DFT results

Calculations on a neutral vacancy on the W sublattice (next to 4 S and 2 Se) in a sheet of W3S5Se (27 atoms/cell) with DFT-PBE (remark: doubtful: the moment doesn't fit the electron count, so bands are partly filled on this k-mesh) yield a net spin magnetic moment per cell of 1.556 μ_B and a maximum local spin moment of 0.178 μ_B.

Calculations on the (1 0 0) facet of orthorhombic AlSb (aluminum antimonide) (Cmcm) (8.2 Å thick layer) with DFT-PBEsol yield a surface energy σ of 0.63 J/m^2.

Calculations on scheelite-type BaWO4 (I41/a) with DFT-PBE yield a calculated minimum direct energy gap of 4.649 eV.

Calculations on Ba4HfZrSn2O12 (I4/mmm) with DFT-PBEsol (remark: doubtful) yield a hole effective mass (harmonic mean over directions) of 1.268 mₑ.

Calculations on Si-site Al (site 3 of 6) in trigonal Si6Ge5Sn (P3m1) (with 5.56% aluminum) with DFT-PBEsol yield a cell parameter a of 3.972 Å, a unit-cell parameter c of 19.67 Å, a mean dopant-site bond length (CN = 4) of 2.457 Å and a volumetric strain based on volume per atom of 0.634 %.

With DFT-PBE, we obtain for rhombohedral InAlAsSb (R3m) a DOS within ~0.4 eV of E_F of 0.415 states/eV per atom.

With PBE+D3, we obtain for P substituting for O (site 3 of 3) in GeSn3O8 (Immm) (1 in 16) a net spin magnetic moment per cell of 1 μ_B and a maximum local spin moment of 0.870 μ_B.

Calculations on the (110) surface of B2 ScAg (Pm-3m) (12.2 Å film) with rev-vdW-DF2 yield a workfunction of 3.84 eV.

Calculations on the tetragonal Ca3BN3(1 1 0) surface (P4/mmm) (12.6 Å thick layer) with DFT-PBE yield a calculated minimum direct energy gap of 0.758 eV.

With revPBE+D3(BJ), we obtain for a two-dimensional structure of tetragonal SnCuO2 (P4mm) (number of layers: 4) (remark: doubtful) a DOS within ~0.2 eV of E_F of 0.380 states/eV per atom.

Calculations on the (001) surface of rutile VO2 (P42/mnm) (5.7 Å film) with SevenNet-l3i5 (machine-learned potential) yield a surface energy σ of 1.07 J/m^2.

Calculations on tetragonal CdTe (cadmium telluride) (I-4m2) ((001) biaxial strain, ε_∥ = +0.75%) with LAK yield a calculated maximum bandgap in the neighbourhood of the Fermi energy of 1.387 eV and a calculated electronic gap between occupied and empty levels of 1.387 eV. When unstrained CdTe (zincblende, F-43m) is measured, the band gap is 1.56 eV (300 K).

With DFT-PBE, we obtain for Si3Ge2Sn (Imm2) an E_form of 0.08 eV per atom.

Calculations on a sheet of Sn2S3Se (Pm) (4 layers) with PET-OMat-S+D3(BJ) (machine-learned potential) yield a cleaving energy of 0.34 J/m^2.

Calculations on IrPdGe2 (Pmc21) with PET-OMat-S (machine-learned potential) yield an E_form of -0.40 eV per atom.

With DFT (LDA), we obtain for ilmenite cadmium metastannate (R-3) a calculated minimum direct energy gap of 1.297 eV. Experimentally, it has a band gap of 3.07 eV (ilmenite).